Calculated properties

We ran r2SCAN+rVV10 on a Fe-on-Mg substitution (FeMg) in cubic ordered Mg₀.₇₅Cd₀.₂₅Te in P4̄3m (ordered phase of the alloy) and found that its unpaired electron count at charge +1 is 5, its unpaired electron count at charge 0 is 4, its unpaired electron count at charge -1 is 3, its m_loc(Fe), q = +1, PAW-sphere projection is 3.67 Bohr magnetons, its m_loc(Fe), q = 0, PAW-sphere projection is 3.43 Bohr magnetons and its m_loc(Fe), q = -1, PAW-sphere projection is 2.79 Bohr magnetons. We ran DFT-HSE06 on a B-on-Sb substitution (BSb) in tetragonal ordered AlSb₀.₅As₀.₅ in P4̄m2 (ordered phase of the alloy) (remark: not converged with the cell's size; may be too deep) and found that its ZPL of the conduction-band-to-defect transition (initial charge state -1) is 0.82 eV, its relaxation energy for electron capture in charge state -1 is 0.33 eV, its average phonon energy ⟨ħω⟩ for electron trapping at a defect of charge -1 is 43 meV, its lower bound to the Huang-Rhys S factor for electron capture at a centre in charge state -1 is 7.9, its classical CC-diagram barrier to nonradiative electron trapping by a defect of charge -1 is 0.18 eV and its photoluminescence peak energy for radiative recombination of a conduction-band electron with the defect in charge state -1 is 0.49 eV. When a bilayer of H-MoSeTe (Se-Mo-Te from the bottom) on H-MoSeTe (Te-Mo-Se from the bottom) in AbA AcA stacking (sites labeled bottom to top, uppercase for anions and lowercase for cations) is calculated with optB86b-vdW (remark: not checked against measurements; sensitive to the choice of valence shells), the total energy relative to the AbA BaB configuration is 80.54 meV per unit cell and the interlayer spacing d (between the facing atomic planes) is 3.730 Å. When a Zn atom (bonded to 4 O at 1.89 to 2.02 Å) in amorphous GaZnO_x (Ga/Zn = 1/1) (melt-quench model no. 6, without defects) is calculated with DFT-r2SCAN (remark: such values missed their lab check; a learned potential made the glass), the ⁶⁷Zn NMR quadrupolar coupling parameter C_Q is 20.1 MHz and the η (EFG) is 0.49. We ran r2SCAN + T-matrix and Boltzmann transport on Cu on C's site in 3C-SiC in F-43m (charge +2, 1 unpaired electron, no free-carrier scattering, 1e20 defects/cm³) (remark: this method missed its lab check on dopants that give free carriers; leaves out scattering by the defect's spin or reorientation; rough, as its electronic state depends on the k-points) and found that its average phonon-defect scattering rate at 2 THz due to the mass difference only is 0.25 ns⁻¹, its average phonon-defect scattering rate at 3 THz due to the mass difference only is 1.6 ns⁻¹, its average phonon-defect scattering rate at 4 THz due to the mass difference only is 7.1 ns⁻¹, its average phonon-defect scattering rate at 6 THz due to the mass difference only is 110 ns⁻¹, its average phonon-defect scattering rate at 8 THz due to the mass difference only is 130 ns⁻¹ and its average phonon-defect scattering rate at 12 THz due to the mass difference only is 53 ns⁻¹. We ran DFT-r2SCAN on a Na-on-Ga substitution (NaGa) in beta-Ga₂O₃ in C2/m (Ga site with O coordination number 6 and average bond distance 2.00 Å, supercell moment 1 μB for charge -1, 0 μB for charge -2) (remark: the host also self-traps holes; such energies were too low in their lab check) and found that its E_em for hole capture at q = -2 (vertical, if radiative) is 0.26 eV and its Franck-Condon photoionization energy for hole release from charge -1 is 1.24 eV. When an O atom (of a hydroxyl; neighbours Ga at 1.94 Å (which has 5 O), Ga at 2.02 Å (5 O); H at 0.974 Å; 0.97 Å from the defect) at interstitial H (charge +1; as a hydroxyl; nearest metals Ga at 2.4 Å, Ga at 2.5 Å, Ga at 2.9 Å, In at 3.0 Å and Ga at 3.1 Å) in amorphous InGaO_x (In/Ga = 1/5) (broadened by 1 eV, energy scale aligned to the experimental peak of ZnO) is calculated with r2SCAN with a full core hole (remark: such values missed their lab check; a learned potential made the glass; includes a lasting rearrangement of the glass), the O K-edge onset energy (σ = 0.25 Mb) is 533.90 eV, the O K-edge XAS centroid (528–548 eV) is 539.59 eV, the energy of the 1st of 4 peaks in the oxygen K-edge X-ray absorption spectrum is 535.9 eV, the absorption peak position E_peak at the O K edge (peak 2 of 4) is 538.9 eV, the O K-edge absorption peak energy (3rd of 4 peaks) is 543.3 eV and the O K-edge XAS peak position (4th of 4 peaks) is 546.9 eV. When a single Ti atom adsorbed on the Cu(110) surface at a biaxial tensile strain of 1.5% is calculated with r2SCAN+rVV10 (remark: this method missed its lab check on metal adatoms; the adatom is metastable, as it's lower once it enters or rearranges the surface), the adsorption energy referenced to the isolated gas-phase atom (negative if bound) is -4.036 eV. We ran HSE06-D3(BJ)//r2SCAN+rVV10 on the etch step (*As)2(*AsF)InF → the surface without it + InF(g) (InF leaving; once the site has reacted with 1 F2) on InAs (110) surface, no adsorbates (periodic surface cell, 1.57 nm² in area) (remark: not checked against measurements) and found that its ΔE_rxn (to separated products) is 2.60 eV and its desorption energy (E_des) of the gas-phase product is 1.67 eV. When the aqueous conversion of [Mn(C2H7O7P2)(H2O)4]⁺ (octahedral, sextet, ligand bound by 2 phosphoryl O, protonated at alcohol O and phosphoryl O ×3) to [Mn(C2H7O7P2)(H2O)5]⁺ (octahedral, sextet, ligand bound by 1 phosphoryl O, protonated at alcohol O and phosphoryl O ×3) (balanced by liquid water; ligand, in any protonation state: 1-hydroxyethane-1,1-diphosphonate) is calculated with ωB97M-V/SMD//B3LYP-D4 with no outer waters (remark: not checked against measurements), the ΔG° at 25 °C is 13.3 kJ/mol. When substitutional C on the O site plus added F near the a-SiO₂/a-InGaZnO₄ heterointerface (interface model 2) (3.7 Å into the a-InGaZnO₄ from interface 1) is calculated with DFT-HSE06 (remark: one site in one model; this method missed its lab check), the isotropic C1̄3 HFC of the atom with the most spin, q = +4 is 298.2 MHz. When a Mo-on-In substitution (MoIn) in cubic ordered In₀.₂₅Al₀.₇₅P in P4̄3m (ordered phase of the alloy) is calculated with DFT-r2SCAN (remark: the spin is unsure), the unpaired electron count at charge +1 is 2, the unpaired electron count at charge -1 is 0.0 and the m_loc(Mo), q = +1, PAW-sphere projection is 1.64 Bohr magnetons. We ran PBEsol ΔSCF on r2SCAN+rVV10 geometries on a surface O atom (bonded to H and 2 Hf; 0.1 Å above the adsorbate-free surface's top heavy atom) beside reacted H2O2 (split into HO2 (on Hf) and H (on O)) on pristine monoclinic HfO₂(001) (adsorption density 0.95 nm⁻²) (remark: its lab check passed, but had no case like this; the surface is metastable, as it has a lower form; other products may be lower) and found that its O 1s core-level binding energy (CLBE, from the surface's pre-adsorption vacuum level, aligned to one measured peak) is 537.47 eV and its oxygen 1s core-electron binding energy shift (ΔCEBE) from the same level in the substrate is 1.29 eV. When vacancy-mediated migration of Ta in cubic RuAl in Pm3̄m (initial configuration Ta on Ru site plus V(Ru), ground-state pair has Ta shifted to the Al site) is calculated with optB86b-vdW on r2SCAN geometries (remark: not checked against measurements; the host rearranges differently round the pair and the lone vacancy), the solute–vacancy binding energy (positive = attractive) is 0.68 eV. When antipolar orthorhombic (Pbca) ZrO₂ doped with 6.25 cat.% Sr, charge-compensated by oxygen vacancies on 3.12% of the O sites (ε_xx = ε_yy = +2% referred to the polar phase's (111) plane, this phase's own lowest-energy orientation, one SQS realization, Zr₃₀Sr₂O₆₂) is calculated with DFT-r2SCAN (remark: not checked against measurements), the relative phase energy with the monoclinic film taken as zero is -19.3 meV per formula unit. When an In atom (with a share of the trapped electrons; neighbours O at 2.13, 2.14, 2.19 and 2.24 Å; nearest metal In at 2.78 Å; 2.05 Å from the defect) at an O vacancy (charge 0; the missing O was bonded to 3 In and 1 Ga; nearest metals In at 1.9 Å, In at 2.1 Å, In at 2.3 Å, Ga at 2.9 Å and Zn at 3.3 Å) in amorphous In-Ga-Zn oxide (In:Ga:Zn = 3:1:2) is calculated with DFT-r2SCAN (remark: not checked against measurements; a learned potential made the glass; with the core hole its sign may differ), the In 1s binding energy shift without final-state effects, relative to the In average in the defect-free film is 0.31 eV and the In 1s binding energy shift in the initial-state approximation, relative to the same atom without the defect is 0.06 eV. When a-Mo₄₅N₃₀O₂₅ (melt-quench model) is calculated with r2SCAN on PBEsol geometries (remark: a learned potential made the glass), the N(E_F) is 0.38 states/(eV atom). We ran harmonic transition-state theory on r2SCAN+rVV10//rev-vdW-DF2 on N₂H₄* → 2 NH₂* on CH₂CHCHCH₂-precovered Ru(0001) (2.0 CH₂CHCHCH₂/nm²) (slab area 1.02 × 10⁻¹⁴ cm² per cell) (remark: the same calculation in rev-vdW-DF2 missed its lab check on clean surfaces' barriers; any barrier to entering the layer is left out) and found that its log10 of the reactive sticking coefficient at 300 °C, neglecting site blocking by the layer is 0.0. When an O vacancy near the o-HfO₂(100)/a-Al₂O₃ interface (2.8 Å into the orthorhombic HfO2 from interface 2, at a site bonded to 4 Hf, Fermi level at the VBM of orthorhombic HfO2, against O2 molecules) is calculated with HISS (remark: one site in one model; a nearby site is lower; a lower state of another sort isn't counted; not checked against measurements), the formation energy (q = +2) is -2.18 eV. When an In atom (bonded to 5 O; to 6 O without the defect; 2.04 Å from the defect) at an O vacancy (charge 0; the missing O was bonded to 1 In, 1 Ga and 2 Zn; nearest metals Zn at 1.6 Å, Zn at 1.6 Å, In at 2.0 Å, Ga at 2.3 Å and Zn at 3.3 Å) in a-In–Ga–Zn–O with cation ratio In:Ga:Zn = 2:1:3 is calculated with DFT-r2SCAN (remark: such values missed their lab check, which had only other elements; a learned potential made the glass), the C_Q(¹¹⁵In) is 272 MHz and the η (EFG) is 0.63. When a F-on-O substitution next to an Al-on-Zr substitution (FO–AlZr) in ordered Hf₀.₅Zr₀.₅O₂ in Pc (polar orthorhombic phase, Hf and Zr in alternate (001) planes, charge +1, spin 1/2, on the O site with 2 Hf and 1 Zr at a mean 2.11 Å, about C1 symmetry, nucleus: Zr with 7 O at 2.08 to 2.26 Å, 3.6 Å from the atom with the most spin) is calculated with DFT-HSE06 (remark: a lower, rearranged state exists; the isotropic part is numerically unsure by about 3 MHz; the isotropic part lacks core polarization), the ⁹¹Zr hyperfine interaction tensor eigenvalue closest to zero is 4.44 MHz, the A(⁹¹Zr) principal value (middle in magnitude) is 5.29 MHz and the A(⁹¹Zr) principal value (largest in magnitude) is 5.44 MHz. When a Zr-on-Al substitution next to a Si-on-Al substitution (ZrAl–SiAl) in sapphire (Al₂O₃) (charge +1, spin 1/2, about C1 symmetry, nucleus: Al with 6 O at 1.84 to 1.98 Å, 3.57 Å from the atom with the most spin) is calculated with PBEsol on HSE06 geometries (remark: this charge is never the stable one), the spin-up minus spin-down electron count in the atom's Voronoi cell is 0.003 electrons. When gaseous Ru(PF3)4 (name: tetrakis(trifluorophosphine)ruthenium) is calculated with binary-encounter-Bethe (BEB) theory on G0W0 levels//ωB97X-D3(BJ) (remark: not checked against measurements), the maximum total electron-impact ionization cross section is 29.3 Å² and the electron impact energy at maximum σ_ion is 104 eV. We ran r2SCAN-D4//ωB97X-D3(BJ) on the gas-phase abstraction Mo((CH3)3CN)2Cl2 + SiH3 → Mo((CH3)3CN)2Cl + SiH3Cl (remark: the same calculation in ωB97M-V missed its lab check on transition metals' reaction enthalpies) and found that its enthalpy of reaction at 298 K is -21.3 kJ/mol.